Q: What does optB88-vdW on rev-vdW-DF2 geometries give for an ordered monolayer of the phosphonic acid C2H7O3P (R-PO(OH)2 → RPO3H* + ½ H2, R = ethyl) on Au(111) (clean surface) (molecules packed at 3.92 per nm², 2 to a cell) (remark: this kind of calculation missed its lab check; such changes were mostly too negative; noisy by about 0.05 eV; without the herringbone reconstruction)?
A: The Φ$_{coated}$ − Φ$_{uncoated}$ is -0.68 eV.

Q: What does r²SCAN+rVV10 on rev-vdW-DF2 geometries give for an ordered monolayer of the phosphonic acid C10H6F17O3P (R-PO(OH)2 → RPO3H* + H*, R = 1H,1H,2H,2H-perfluorodecyl, H* on a surface anion) on clean wurtzite ZnO(10$\bar{1}$0) (molecules packed at 1.99 per nm², 1 to a cell) (remark: this kind of calculation missed its lab check; such changes were mostly too negative)?
A: The ΔΦ (vacuum level shift, no band bending) is 0.53 eV.

Q: What does optB88-vdW on rev-vdW-DF2 geometries give for an ordered monolayer of the phosphonic acid C11H26NO3P (R-PO(OH)2 → RPO3H* + H*, R = 11-aminoundecyl, H* on a surface anion) on clean AlN(10$\bar{1}$0) surface (molecules packed at 2.59 per nm², 2 to a cell) (remark: this kind of calculation missed its lab check; such changes were mostly too negative; protons moved, so the layer isn't quite the equation's product)?
A: The ΔΦ (vacuum level shift, no band bending) is 0.85 eV.

Q: What does r²SCAN+rVV10 on rev-vdW-DF2 geometries give for an ordered monolayer of the sulfonic acid C12H26O3S (R-SO3H → RSO3* + ½ H2, R = dodecyl) on clean NiAl(110) surface (molecules packed at 3.46 per nm², 2 to a cell) (remark: this kind of calculation missed its lab check; such changes were mostly too negative)?
A: The Φ$_{coated}$ − Φ$_{uncoated}$ is -0.73 eV.

Q: What does optB88-vdW on rev-vdW-DF2 geometries give for an ordered monolayer of the silanetriol C10H7F17O3Si (O-H* + R-Si(OH)3 → O-Si(OH)2R* + H2O, R = 1H,1H,2H,2H-perfluorodecyl) on hydroxylated m-ZrO$_2$($\bar{1}$11), 4.5 bridging OH groups per nm² (molecules packed at 2.25 per nm², 1 to a cell) (remark: this kind of calculation missed its lab check; such changes were mostly too negative; the silanes aren't cross-linked; protons moved, so the layer isn't quite the equation's product; includes a rearrangement of the surface)?
A: The ΔΦ (vacuum level shift, no band bending) is 0.34 eV.

Task: estimate the rev-vdW-DF2 result for an ordered monolayer of the thiol C6H5F9S (R-SH → RS* + ½ H2, R = 1H,1H,2H,2H-perfluorohexyl) on clean RuAl(110) surface (molecules packed at 2.28 per nm², 2 to a cell) (remark: this kind of calculation missed its lab check; r2SCAN+rVV10's magnetism here may be an artefact; such changes were mostly too negative).
Answer: Φ$_{coated}$ − Φ$_{uncoated}$ -0.03 eV

Q: What does rev-vdW-DF2 give for an ordered monolayer of the carboxylic acid C3H6O2 (R-COOH → RCOO* + H*, R = ethyl, H* on a surface anion) on rutile SnO$_2$, clean (110) surface (molecules packed at 2.33 per nm², 1 to a cell) (remark: this kind of calculation missed its lab check; sensitive to the slab's thickness; such changes were mostly too negative)?
A: The ΔΦ (vacuum level shift, no band bending) is -2.16 eV.

Task: estimate the r²SCAN+rVV10 on rev-vdW-DF2 geometries result for an ordered monolayer of the alcohol C8H18O (R-OH → RO* + H*, R = octyl, H* on a surface anion) on bare rutile TiO2(110) (3.49 molecules per nm², 2 per cell) (remark: this kind of calculation missed its lab check; sensitive to the slab's thickness; such changes were mostly too negative; protons moved, so the layer isn't quite the equation's product).
Answer: ΔΦ (vacuum level shift, no band bending) -1.65 eV